First-principles data

With r2SCAN meta-GGA, we obtain for Ta3NbCo2 (Imma) (remark: the magnetic order is undecided) a total magnetic moment per atom of 0.00 μ_B/atom.
With r2SCAN+rVV10, we obtain for Rb3NbTe2Se2 (Pnma) a formation energy per atom of -1.17 eV atom⁻¹.
Calculations on 1T-vanadium disulfide with r2SCAN+rVV10 yield a density of 3.62 g/cm³, a formation energy ΔE_cp relative to the most competing phases of 27 meV per atom, a cohesive energy E_c of 4.73 eV atom⁻¹ and a DOS at E_F of 0.15 per eV per atom.
With r2SCAN meta-GGA, we obtain for CrAs (P63/mmc) a modulus of rigidity of 68 GPa.
Calculations on FeTiSbO6 (P4_2nm) with r2SCAN+U yield a maximum on-site magnetic moment of 4.04 μB, a J_s of 0.00 T and a lowest energy among non-FM spin configurations, referenced to FM of -10 meV per magnetic atom.
Calculations on Zn3Mo2O9 (P2_1/m) with HSE06 hybrid DFT yield a theoretical band gap E_g of 4.50 eV.
With r2SCAN meta-GGA, we obtain for MnV2TeO7 (P-1) a bulk modulus B_0 of 70 GPa.
Calculations on interstitial Na in Al2Ge2O7 (C2/c) with the study of a defect (r2SCAN, against HSE06's band edges, with one trapped carrier's self-interaction removed) yield a defect formation energy at mid-gap under the most favorable growth conditions of 0.48 eV and an interstitial formation energy at mid-gap (elemental reference) of -1.51 eV.